* polar tetragonal (P4mm) BaTiO3(001) slab between the (001) faces of two short-circuited platinum electrodes, 25 cation planes thick, ending in BaO, fcc Pt strained to fit the film, abrupt single-domain model: r2SCAN+rVV10 (remark: not checked against measurements) lower principal strain of the electrode to fit the film (positive if tensile) 0.8 %, higher principal strain of the electrode to fit the film (positive if tensile) 0.8 %